## Ir self-diffusion along a Σ5 (210)[001] symmetric tilt GB in face-centered cubic Ir
RPBE results
remark: the same calculation in r2SCAN missed its lab check
iridium vacancy migration barrier in the [001] direction: 1.19 eV
iridium vacancy migration barrier in the [1-20] direction: 1.46 eV
Em(Ir_i) along [001], self-interstitial: 1.03 eV
Em(Ir_i) along [1-20], self-interstitial: 1.43 eV